As$_{3}$Hf$_{2}$Si (No. 115), (001)-oriented surface by r2SCAN meta-GGA (remark: on (001), N next to Hf, H to As) => barrier to splitting adsorbed NH3 in r2SCAN 1.54 eV, barrier to splitting gaseous NH3 in r2SCAN 0.89 eV, energy of NH3's fragments side by side in r2SCAN 0.54 eV, transition-state energy for splitting NH3 in r2SCAN 0.893 eV
Ag$_{8}$Ge$_{4}$Hg$_{3}$MnO$_{16}$ (No. 44) by r2SCAN meta-GGA => volume 14.7 Å³ per atom
Lu8NiGe3O20 (P1) by r2SCAN meta-GGA => formation energy -2.99 eV per atom
IORb$_{4}$ (No. 63) by r2SCAN+rVV10 => magnetic moment 0.00 μB per atom
Pd4S (P-421c), (112) surface by r2SCAN meta-GGA => surface energy 1.16 J/m²
CaO$_{3}$Te (No. 4), (100)-oriented surface by r2SCAN meta-GGA => ionization energy 6.02 eV
NaCuSe2 (P21/c) by r2SCAN meta-GGA => formation energy -0.53 eV per atom
MgZn3Se4 (I-42m) by r2SCAN meta-GGA => bulk modulus 61 GPa
Ir$_{3}$Mo (No. 221) by r2SCAN meta-GGA => root-mean-square Fermi velocity 6.09 10⁵ m/s, plasma frequency along a 6.54 eV, plasma frequency along b 6.54 eV, plasma frequency along c 6.54 eV
CTi$_{2}$Zn (No. 194), (10$\bar{1}$0)-oriented surface by r2SCAN meta-GGA => work function 3.42 eV
Ge$_{4}$MgO$_{12}$V$_{2}$ (No. 1) by r2SCAN+U => formation energy -2.17 eV per atom
rock-salt NTi, single tin impurity atom by r2SCAN meta-GGA => heat of solution of Sn on Ti's site 4.07 eV, heat of solution of Sn on Ti's site at saturation 4.07 eV, change of volume by one atom of Sn on Ti's site 6.7 Å³, binding energy of Sn on Ti's site with a vacancy 0.24 eV
Ca$_{3}$PdSb$_{2}$ (No. 62) by HSE06 hybrid DFT => theoretical least direct gap 0.68 eV, theoretical band gap with spin-orbit coupling 0.58 eV
BMgNaO$_{3}$ (No. 15) by r2SCAN meta-GGA => density 2.97 g/cm³, energy above competing phases -5 meV/atom, cohesive energy 5.54 eV/atom
Cs2HfO3 (Cmcm) by r2SCAN+rVV10 => volume 21.1 Å³ per atom
KAg2SbS4 (I-42m) by an optimally tuned hybrid with spin-orbit coupling => theoretical band gap 2.20 eV